{"formula": "OH-terminated α-Al2O3(0001) with 15.3 bridging OH nm⁻²", "case": "band of the O-H stretch of hydrogen-bonded OH bonded to two Al (the lower in wavenumber of 2 such; one mode per cell) at the reacting site after the step O-H* + (O)2MoF4* → (O)3MoF3* + HF (earlier: MoF6 binds at O-H and loses F as HF, then the grafted group loses F as HF to another O-H), 1.4 nm² cell", "xc": "r²SCAN+rVV10", "remark": "not checked against measurements; the product may have lower forms", "infrared band strength per cell for out-of-plane polarisation [km/mol]": 64}
{"formula": "hydroxylated (-111) face of monoclinic-phase HfO2 with singly coordinated OH at 2.3 nm⁻² and bridging OH at 2.3 nm⁻²", "case": "band of the antisymmetric Mo-F stretch of F bonded to Mo (one mode per cell) at the reacting site after the step O-H* + MoF6 → O-MoF5* + HF, 1.3 nm² cell", "xc": "r²SCAN+rVV10", "remark": "not checked against measurements; other bonds also changed, which the equation doesn't show; the product may have lower forms", "infrared band strength per cell for out-of-plane polarisation [km/mol]": 2.9}
{"formula": "α-cristobalite SiO2(101) with 4.9 single silanols per nm²", "case": "band of the bend of OH bonded to Hf and Zr (mixed with the Zr-O stretch of OH bonded to Hf and Zr; the 3rd highest in wavenumber of 3 such; one mode per cell) at the reacting site after the step Zr-O-H* + HfCl4 → Zr-O-HfCl3* + HCl (earlier: ZrCl4 binds at O-H and loses Cl as HCl, then H2O replaces the grafted group's Cl with OH, releasing HCl (three times)), 1.6 nm² cell", "xc": "r²SCAN+rVV10", "remark": "not checked against measurements; the product may have lower forms", "infrared band strength per cell for out-of-plane polarisation [km/mol]": 66}
{"formula": "H:Si0.5Ge0.5(100)-2×1 with both atoms of every dimer singly H-terminated", "case": "band of the antisymmetric Hf-N stretch of N bonded to two C and Hf (mixed with the rock of CH3 bonded to C; one mode per cell) at the reacting site after the step Si-H* + Hf(NEtMe)4 → Si-Hf(NEtMe)3* + HNEtMe, 1.2 nm² cell", "xc": "PBEsol", "remark": "not checked against measurements; one random arrangement of the alloy; the product may have lower forms", "infrared band strength per cell for out-of-plane polarisation [km/mol]": 0.4}
{"formula": "clean Ru(0001)", "case": "band of the scissor of CH2 bonded to C and three Ru (one mode per cell) at the reacting site before the step ZnEt* → Zn* + Et* (earlier: ZnEt2 dissociates at its bond to Et), 1.0 nm² cell", "xc": "rev-vdW-DF2", "remark": "not checked against measurements", "infrared band strength per cell for out-of-plane polarisation [km/mol]": 0.0}
{"formula": "β-Si3N4(10-10) with surface densities of 4.5 nm⁻² for NH2 and 4.5 nm⁻² for NH", "case": "band of the wag of NH2 bonded to Hf and Si (mixed with the twist of NH2 bonded to Hf and Si; one mode per cell) at the reacting site after the step N-H* + HfCl4 → N-HfCl3* + HCl, 1.3 nm² cell", "xc": "rev-vdW-DF2", "remark": "not checked against measurements; the product may have lower forms", "infrared band strength per cell for out-of-plane polarisation [km/mol]": 28}
{"formula": "bare buckled-dimer Ge(100)-p(2×2) surface", "case": "band of the symmetric N-C stretch of CH3 bonded to N (the higher in wavenumber of 2 such; 3 modes per cell) at the reacting site after the step Hf(NMe2)4 → Hf(NMe2)3* + NMe2*, 1.3 nm² cell", "xc": "rev-vdW-DF2", "remark": "not checked against measurements; the product may have lower forms", "infrared band strength per cell for out-of-plane polarisation [km/mol]": 46}
{"formula": "H-terminated Si(100)-(2×1) (one H per dimer atom)", "case": "band of the rock of CH3 bonded to Si (mixed with the antisymmetric Si-C stretch of CH3 bonded to Si; the 3rd highest in wavenumber of 3 such; 2 modes per cell) at the reacting site after the step Si-H* + SiMe3Cl → Si-SiMe3* + HCl, 1.2 nm² cell", "xc": "r²SCAN+rVV10", "remark": "not checked against measurements; the product may have lower forms", "infrared band strength per cell for out-of-plane polarisation [km/mol]": 0.1}
{"formula": "NH2/H-terminated GaN(10-10) (one NH2 on each surface Ga, one H on each surface N)", "case": "band of the wag of NH2 bonded to Ga (2 modes per cell) at the reacting site before the step N-H* + SiMe3(NMe2) → N-SiMe3* + HNMe2, 1.0 nm² cell", "xc": "PBEsol", "remark": "not checked against measurements; rough, from few k-points", "in-plane IR intensity per cell (x + y) [km/mol]": 190}
{"formula": "clean Ir(111)", "case": "band of the antisymmetric N-C stretch of CH3 bonded to N (mixed with the rock of CH3 bonded to N; the lower in wavenumber of 2 such; one mode per cell) at the reacting site after the step SiMe3* → SiMe2* + Me* (earlier: SiMe3(NMe2) dissociates at its bond to NMe2), 1.0 nm² cell", "xc": "PBEsol", "remark": "not checked against measurements; the product may have lower forms", "infrared band strength per cell for out-of-plane polarisation [km/mol]": 0.0}
{"formula": "amorphous InGaZnO4 surface with 6.9 OH groups per nm²", "case": "band of the bend of OH bonded to Ga and In (the higher in wavenumber of 2 such; one mode per cell) at the reacting site before the step O-H* + HfCl4 → O-HfCl3* + HCl, 1.2 nm² cell", "xc": "PBEsol", "remark": "not checked against measurements; one small patch, and a learned potential made the glass", "infrared band strength per cell for out-of-plane polarisation [km/mol]": 5.5}
{"formula": "bare (10-10) surface of AlN", "case": "band of the C-H stretch of CH3 bonded to N (the 5th highest in wavenumber of 6 such; one mode per cell) at the reacting site after the step Hf(NMe2)4 → Hf(NMe2)3* + NMe2*, 0.9 nm² cell", "xc": "PBEsol", "remark": "not checked against measurements; the product may have lower forms", "infrared band strength per cell for out-of-plane polarisation [km/mol]": 0.2}
{"formula": "hydroxylated h-La2O3(0001) (10.0 OH nm⁻²)", "case": "band of the O-H stretch of hydrogen-bonded OH bonded to Hf and two La (one mode per cell) at the reacting site after the step O-HfCl3* + H2O → O-HfCl2(OH)* + HCl (earlier: HfCl4 binds at O-H and loses Cl as HCl), 1.2 nm² cell", "xc": "PBEsol", "remark": "not checked against measurements; one of several forms of this termination; the product may have lower forms", "infrared band strength per cell for out-of-plane polarisation [km/mol]": 2.2}
{"formula": "bare rutile SnO2(110)", "case": "band of the skeletal bend at Sn bonded to six O (mixed with the Hf-O stretch of O bonded to Hf and three Sn; skeletal bend at Hf bonded to three Cl and three O; one mode per cell) at the reacting site after the step HfCl4 → HfCl3* + Cl*, 1.3 nm² cell", "xc": "PBEsol", "remark": "not checked against measurements; the product may have lower forms; less sure, as it couples to atoms that were held; rough, from few k-points", "in-plane IR intensity per cell (x + y) [km/mol]": 140}